DFT results

Sc6In2O in Fm-3m
functional: PBEsol
isotropic Poisson ratio (VRH): 0.264
v_L (polycrystal): 5.443 km s⁻¹
polycrystalline transverse sound velocity: 3.083 km s⁻¹
elastic-constant Debye temperature T_D: 379.4 K

HfNb5Au2 in P-4m2
functional: PET-OMAD-S (machine-learned potential)
polycrystalline transverse sound velocity: 2.244 km s⁻¹
elastic-constant Debye temperature T_D: 287.8 K

HfCuCd in P4/nmm
functional: AM05
average DOS within approximately ±0.2 eV of the Fermi level: 0.792 states/eV per atom

Zr4CoPd in P4/mmm
functional: TM
remark: doubtful: it includes the strain energy of another functional's geometry
E_f: -0.3 eV atom⁻¹

Cs2K2ZnBi2 in R-3m
functional: LDA
direction-averaged hole mass m_h (harmonic mean): 1.129 m0
polycrystalline shear modulus in the Voigt-Reuss-Hill approximation: 6.42 GPa
E_VRH: 16.81 GPa
C11: 25.99 GPa
C12: 11.36 GPa

SrMg2Si2O7 in Imm2
functional: HSE06+BSE
binding energy E_bind of the lowest momentum-direct exciton: 0.661 eV
photon energy of the first optically allowed exciton resonance: 5.567 eV
refractive index at 589 nm including excitonic effects: 1.750

LiICl2 in P6_3/mmc
functional: r²SCAN+D4
remark: doubtful: it includes the strain energy of another functional's geometry
E_f: -1.2 eV atom⁻¹

YRhGe3 in I4mm
functional: PET-MAD-S 1.6 (machine-learned potential)
cell volume per atom: 19 Å³ per atom